Calculated properties

formula & symmetry & case & functional & remark & result \\
\hline
Sn2CGe & R3m & (11-20) surface, 7.8 Å film & revPBE & - & ionisation energy 4.13 eV \\
GaAl4N5 & C2/m & - & DFT-PBE & - & unit-cell edge length a 9.644 Å; unit-cell parameter b 2.907 Å; cell length c 7.125 Å; D_calc 4.731 g cm⁻³; average nearest-neighbor distance ⟨d_NN⟩ 2.035 Å; lattice parameter β (conventional cell) 119.5 ° \\
Tl₃As₅O₉ & P31m, No. 157 & 2D form, 1 layer & PBE0@PBE & - & calculated min. direct gap 3.838 eV \\
zirconium tantalum carbide (ZrTa₃C₄) & Pm3̄m, No. 221 & - & DFT (LDA) & - & average DOS within approximately ±0.4 eV of the Fermi level 0.302 states/eV per atom \\
Na₂NbSbO₆ & R3, No. 146 & - & DFT (LDA) & doubtful & electron band mass 0.75 m₀ \\
cobalt nickel silicide (CoNiSi₂) & Pmn2₁, No. 31 & (010) face, 5.2 Å film & DFT-PBEsol & - & average DOS within approximately ±0.2 eV of the Fermi level 0.972 states/eV per atom \\
Hf2TiCN2 & I4/mmm & (001) surface, 6.9 Å film & DFT (LDA) & - & average DOS within approximately ±0.2 eV of the Fermi level 0.308 states/eV per atom \\
t-HfO₂ (100) & - & 19.7 Å film & r2SCAN+D3(BJ)-ATM & - & surface formation energy 1.61 J/m2 \\
potassium nickel selenide (KNi₂Se₂) & I4/mmm, No. 139 & (101) face, 3.7 Å film & DFT-r2SCAN & - & average DOS within approximately ±0.2 eV of the Fermi level 0.804 states/eV per atom \\
strontium tantalum niobium oxide (Sr₃Ta₂NbO₉) & P3̄m1, No. 164 & - & DFT-PBE & doubtful: it includes the strain energy of another functional's geometry & E_f -2.91 eV/atom \\
Na2LiSn & P63/mmc & - & DFT (LDA) & - & bulk elastic modulus 22 GPa \\
C (101̄1) & R3̄, No. 148 & 10.2 Å film, hydrogen-capped & DFT-PBEsol & - & ionisation energy 3.93 eV \\